[harmonic transition-state theory on rev-vdW-DF2] CHNH* → CNH* + H* on W(110) (remark: this method missed its lab check on barriers): log10 of the forward rate constant in s⁻¹ at 200 °C = 1.8, log10 of the forward rate constant in s⁻¹ at 300 °C = 3.8, log10 of the forward rate constant in s⁻¹ at 400 °C = 5.2, log10 of the reverse reaction rate per site in s⁻¹ at unit coverages and 300 °C = 2.8
[harmonic transition-state theory on rev-vdW-DF2] reaction Ru(PhEt)(chd)* → Ru(cyclo[CH2CHCHCHCHCH])(PhEt)* + H* on Ru(0001) precovered with 10.1 H per nm², 1.59 nm² cell, PhEt: ethylbenzene, chd: 1,3-cyclohexadiene (remark: this method missed its lab check on clean surfaces' barriers; the search may have missed a lower arrangement of the layer; may be too fast, as any rise to the separated fragments isn't counted): log10 of the forward rate constant in s⁻¹ at 200 °C = 1.7, log10 of the forward rate constant in s⁻¹ at 300 °C = 3.7, log10 of the forward rate constant in s⁻¹ at 400 °C = 5.1
[harmonic transition-state theory on r²SCAN+rVV10//rev-vdW-DF2] reaction MoO2Br2* + SiH3* → MoO2Br* + SiH3Br* on the Si-terminated tetragonal MoSi2(112) surface (remark: the same calculation in rev-vdW-DF2 missed its lab check on barriers): log10 of the forward reaction rate per site in s⁻¹ at unit coverages and 200 °C = 0.2, log10 of the forward reaction rate per site in s⁻¹ at unit coverages and 300 °C = 2.3, log10 of the forward reaction rate per site in s⁻¹ at unit coverages and 400 °C = 3.7
[harmonic transition-state theory on RPBE//rev-vdW-DF2] the reaction NHN* → NH* + N* on Mo(111): log10 of the forward rate constant in s⁻¹ at 200 °C = 12.3, log10 of the forward rate constant in s⁻¹ at 300 °C = 12.4, log10 of the forward rate constant in s⁻¹ at 400 °C = 12.5, log10 of the reverse reaction rate per site in s⁻¹ at unit coverages and 300 °C = -4.2
[harmonic transition-state theory on RPBE//rev-vdW-DF2] reaction AlCpI2* → AlCpI* + I* on Al-terminated θ-CuAl2(001) (remark: an adsorbate has partly split): log10 of the forward rate constant in s⁻¹ at 200 °C = 10.4, log10 of the forward rate constant in s⁻¹ at 300 °C = 10.7, log10 of the forward rate constant in s⁻¹ at 400 °C = 10.9
[harmonic transition-state theory on optB88-vdW//rev-vdW-DF2] reaction Ta((CH3)3CN)(N(CH3)2)2(NH3)* → Ta((CH3)3CN)(N(CH3)2)2(NH2)* + H* on N-terminated ε-TaN(10-11) (remark: the same calculation in rev-vdW-DF2 missed its lab check on barriers): log10 of the forward rate constant in s⁻¹ at 200 °C = 5.3, log10 of the forward rate constant in s⁻¹ at 300 °C = 6.6, log10 of the forward rate constant in s⁻¹ at 400 °C = 7.5, log10 of the reverse reaction rate per site in s⁻¹ at unit coverages and 300 °C = -1.8
[harmonic transition-state theory on optB88-vdW//rev-vdW-DF2] RhF4_ad → RhF3_ad + F_ad on RhSi(011) (MnP-type, Si-terminated, axes b < a < c) (remark: the same calculation in rev-vdW-DF2 missed its lab check on barriers; the saddle is mainly another motion than the bond's breaking; further bonds break past the saddle): log10 of the forward rate constant in s⁻¹ at 200 °C = 12.1, log10 of the forward rate constant in s⁻¹ at 300 °C = 12.1, log10 of the forward rate constant in s⁻¹ at 400 °C = 12.2, log10 of the reverse reaction rate per site in s⁻¹ at unit coverages and 300 °C = 2.4
[harmonic transition-state theory on optB88-vdW//rev-vdW-DF2] the reaction BH2* → BH* + H* on Ir(111) (remark: the same calculation in rev-vdW-DF2 missed its lab check on barriers): log10 of the forward rate constant in s⁻¹ at 200 °C = 13.0, log10 of the forward rate constant in s⁻¹ at 300 °C = 13.1, log10 of the forward rate constant in s⁻¹ at 400 °C = 13.1, log10 of the reverse reaction rate per site in s⁻¹ at unit coverages and 300 °C = 8.2
[harmonic transition-state theory on rev-vdW-DF2] scission of surface-bound Ti(NH3)Cl3 into surface-bound TiCl3 and NH3 on the N/Ti termination of TiN(100) (remark: this method missed its lab check on barriers): log10 of the forward rate constant in s⁻¹ at 200 °C = 6.0, log10 of the forward rate constant in s⁻¹ at 300 °C = 7.5, log10 of the forward rate constant in s⁻¹ at 400 °C = 8.5
[harmonic transition-state theory on rev-vdW-DF2] reaction Ti(N(CH3)2)(Cp)* → Ti(Cp)* + N(CH3)2* on Si/Ti-terminated C54-TiSi2(131) (axes a < b < c) (remark: this method missed its lab check on barriers): log10 of the forward rate constant in s⁻¹ at 200 °C = -0.9, log10 of the forward rate constant in s⁻¹ at 300 °C = 1.6, log10 of the forward rate constant in s⁻¹ at 400 °C = 3.4, log10 of the reverse reaction rate per site in s⁻¹ at unit coverages and 300 °C = 7.5
[harmonic transition-state theory on optB88-vdW//rev-vdW-DF2] the reaction cyclo[C(CHCH3)CCHCHCH]* → cyclo[C(CHCH3)CCCHCH]* + H* on Si-terminated NiSi2(111) (remark: the same calculation in rev-vdW-DF2 missed its lab check on barriers): log10 of the forward rate constant in s⁻¹ at 200 °C = -0.3, log10 of the forward rate constant in s⁻¹ at 300 °C = 2.1, log10 of the forward rate constant in s⁻¹ at 400 °C = 3.8, log10 of the reverse reaction rate per site in s⁻¹ at unit coverages and 300 °C = 4.7
[harmonic transition-state theory on rev-vdW-DF2] surface dissociation step HCO* + * → CO* + H* on Co/Si-terminated CoSi2(110) (remark: this method missed its lab check on barriers; the saddle is mainly another motion than the bond's breaking): log10 of the forward rate constant in s⁻¹ at 200 °C = 6.4, log10 of the forward rate constant in s⁻¹ at 300 °C = 7.7, log10 of the forward rate constant in s⁻¹ at 400 °C = 8.6, log10 of the reverse reaction rate per site in s⁻¹ at unit coverages and 300 °C = 1.6
[harmonic transition-state theory on r²SCAN+rVV10//rev-vdW-DF2] Al–ligand bond scission on Al-terminated Al3Ta(110) (Al(N(CH3)2)(CH3)* → Al(CH3)* + N(CH3)2*) (remark: the same calculation in rev-vdW-DF2 missed its lab check on barriers): log10 of the forward rate constant in s⁻¹ at 200 °C = 2.4, log10 of the forward rate constant in s⁻¹ at 300 °C = 4.3, log10 of the forward rate constant in s⁻¹ at 400 °C = 5.6, log10 of the reverse reaction rate per site in s⁻¹ at unit coverages and 300 °C = 8.9
[harmonic transition-state theory on rev-vdW-DF2] surface step TiI4* + AlI3* → AlI4* + TiI3* on the aluminum-terminated (110) face of Al3Ti (remark: this method missed its lab check on barriers; the program warned about an electronic state; close to its periodic image, so may depend on the cell's size; only an estimate, as no saddle converged; further bonds break past the saddle): log10 of the forward reaction rate per site in s⁻¹ at unit coverages and 200 °C = -3.3, log10 of the forward reaction rate per site in s⁻¹ at unit coverages and 300 °C = -0.4, log10 of the forward reaction rate per site in s⁻¹ at unit coverages and 400 °C = 1.7
[harmonic transition-state theory on optB88-vdW//rev-vdW-DF2] Al(CH3CH(CH2)CH3)(CH2CHCH2)* → Al(CH2CHCH2)* + CH3CH(CH2)CH3* on CoAl(110) (mixed Al/Co termination) (remark: the same calculation in rev-vdW-DF2 missed its lab check on barriers): log10 of the forward rate constant in s⁻¹ at 200 °C = 0.4, log10 of the forward rate constant in s⁻¹ at 300 °C = 2.4, log10 of the forward rate constant in s⁻¹ at 400 °C = 3.8, log10 of the reverse reaction rate per site in s⁻¹ at unit coverages and 300 °C = 4.9
[harmonic transition-state theory on RPBE//rev-vdW-DF2] breakdown of Rh(CH2CHCH2)2(CH2CHCH) already adsorbed on rhodium (211) into Rh(CH2CHCH2)2* and CH2CHCH* (remark: the saddle is mainly another motion than the bond's breaking): log10 of the forward rate constant in s⁻¹ at 200 °C = 12.2, log10 of the forward rate constant in s⁻¹ at 300 °C = 12.4, log10 of the forward rate constant in s⁻¹ at 400 °C = 12.5, log10 of the reverse reaction rate per site in s⁻¹ at unit coverages and 300 °C = 7.3
[harmonic transition-state theory on rev-vdW-DF2] decomposition of adsorbed SiF to F and Si adatoms over cobalt/silicon-terminated CoSi(100) (remark: this method missed its lab check on barriers): log10 of the forward rate constant in s⁻¹ at 200 °C = 5.3, log10 of the forward rate constant in s⁻¹ at 300 °C = 6.6, log10 of the forward rate constant in s⁻¹ at 400 °C = 7.5, log10 of the reverse reaction rate per site in s⁻¹ at unit coverages and 300 °C = 7.2
[harmonic transition-state theory on optB88-vdW//rev-vdW-DF2] the reaction NH* → H* + N* on Al/Ni-terminated NiAl(110) (remark: the same calculation in rev-vdW-DF2 missed its lab check on barriers): log10 of the forward rate constant in s⁻¹ at 200 °C = -4.4, log10 of the forward rate constant in s⁻¹ at 300 °C = -1.2, log10 of the forward rate constant in s⁻¹ at 400 °C = 1.0, log10 of the reverse reaction rate per site in s⁻¹ at unit coverages and 300 °C = 1.7
[harmonic transition-state theory on rev-vdW-DF2] reaction TiCpCl2* → TiCl2* + (Cp)* on Al-terminated γ-TiAl(110) (remark: this method missed its lab check on barriers): log10 of the forward rate constant in s⁻¹ at 200 °C = -0.5, log10 of the forward rate constant in s⁻¹ at 300 °C = 1.9, log10 of the forward rate constant in s⁻¹ at 400 °C = 3.7, log10 of the reverse reaction rate per site in s⁻¹ at unit coverages and 300 °C = 7.7
[harmonic transition-state theory on optB88-vdW//rev-vdW-DF2] the reaction MoO(NH)(OH)Cl2* → MoO(NH)Cl2* + OH* on Mo/N-terminated β-Mo2N(001) (remark: the same calculation in rev-vdW-DF2 missed its lab check on barriers): log10 of the forward rate constant in s⁻¹ at 200 °C = 6.9, log10 of the forward rate constant in s⁻¹ at 300 °C = 7.9, log10 of the forward rate constant in s⁻¹ at 400 °C = 8.7, log10 of the reverse reaction rate per site in s⁻¹ at unit coverages and 300 °C = 5.0
[harmonic transition-state theory on optB88-vdW//rev-vdW-DF2] dissociation of adsorbed SiFI into SiF* and I* on Si-terminated t-WSi2(112) (tetragonal) (remark: the same calculation in rev-vdW-DF2 missed its lab check on barriers; the saddle is mainly another motion than the bond's breaking): log10 of the forward rate constant in s⁻¹ at 200 °C = 11.5, log10 of the forward rate constant in s⁻¹ at 300 °C = 11.6, log10 of the forward rate constant in s⁻¹ at 400 °C = 11.7
[harmonic transition-state theory on rev-vdW-DF2] reaction ScCp3* → Sc(cyclo[CCHCHCHCH])Cp2* + H* on Al/Sc-terminated Al3Sc(111) (remark: this method missed its lab check on barriers; a lower path, on which other bonds change too, may exist): log10 of the forward rate constant in s⁻¹ at 200 °C = 4.0, log10 of the forward rate constant in s⁻¹ at 300 °C = 5.6, log10 of the forward rate constant in s⁻¹ at 400 °C = 6.8, log10 of the reactive sticking coefficient at 300 °C = -0.1
[harmonic transition-state theory on optB88-vdW//rev-vdW-DF2] the reaction Rh(acac)(CO)* → Rh(CO)* + acac* on Al/Rh-terminated RhAl(110), acac: acetylacetonate (remark: the same calculation in rev-vdW-DF2 missed its lab check on barriers): log10 of the forward rate constant in s⁻¹ at 200 °C = 7.2, log10 of the forward rate constant in s⁻¹ at 300 °C = 8.4, log10 of the forward rate constant in s⁻¹ at 400 °C = 9.2, log10 of the reverse reaction rate per site in s⁻¹ at unit coverages and 300 °C = 11.2
[harmonic transition-state theory on RPBE//rev-vdW-DF2] reaction Cu(acac)* → Cu* + acac* on Cu(111), acac: acetylacetonate: log10 of the forward rate constant in s⁻¹ at 200 °C = 1.3, log10 of the forward rate constant in s⁻¹ at 300 °C = 3.3, log10 of the forward rate constant in s⁻¹ at 400 °C = 4.7, log10 of the reverse reaction rate per site in s⁻¹ at unit coverages and 300 °C = 11.4